When a neutral O vacancy defect (4-fold site) in K₄RuN₆O₁₂ (R3̄) (46-atom cell) is calculated with HSE06 hybrid DFT, the theoretical width of the largest electronic gap close to EF is 2.572 eV and the theoretical HOMO-LUMO gap is 2.572 eV.

When Al replacing Si in ZrCoSi (P4/nmm) (1 in 8) is calculated with r2SCAN meta-GGA, the D(E) averaged from about 0.4 eV below to about 0.4 eV above EF is 0.656 states/eV per atom.

We ran PBEsol+D3 on a (112̄0)-oriented surface of InAlSb₂ (R3m) (6.7 Å film) and found that its IP is 4.7 eV.

When Cd replacing In (8-fold site) in Y₃In₄ (R3̄) (1 in 16) is calculated with r2SCAN meta-GGA, the unit-cell parameter a is 14.07 Å, the c-axis lattice parameter is 6.394 Å, the average distance from the dopant site to its 8 nearest neighbors is 3.148 Å and the relative variation of the volume per atom is -0.250 %.

We ran HISS on the (10-11) surface of Y4Pd2Ag (R-3m) (12.6 Å film) (remark: doubtful: it includes the strain energy of another functional's geometry) and found that its surface formation energy is 1.1 J m-2.

When SrZnCdGa₂ (C2) is calculated with r2SCAN meta-GGA, the cell volume per atom is 22 Å³ per atom.

We ran vdW-DF2 on a (010)-oriented surface of Ti₆WAl₅ (Cmmm) (12.3 Å film) and found that its D(E) averaged from about 0.2 eV below to about 0.2 eV above EF is 1.089 states/eV per atom.

When the (100) surface of CuBiS2 (Fdd2) (9.5 Å film) is calculated with HSE06 hybrid DFT, the IP is 5.0 eV.

When a (112̄0)-oriented surface of Mo₃Ru₂Ni (P6̄m2) (5.4 Å film) is calculated with r2SCAN+rVV10, the work function is 4.4 eV.

We ran SCAN+rVV10 on a (0001)-oriented surface of AcAt₃ (P6₃/m) (4.9 Å film) and found that its IP is 6.7 eV.

When a neutral O interstitial in Zn₆S₃Se₂Te (P3m1) (36-atom cell) is calculated with GW (G₀W₀@PBEsol), the theoretical width of the largest electronic gap close to EF is 1.469 eV and the theoretical HOMO-LUMO gap is 1.469 eV.

When Ta₂Se (P4/nmm) is calculated with OFR2, the D(E) averaged from about 0.4 eV below to about 0.4 eV above EF is 0.591 states/eV per atom.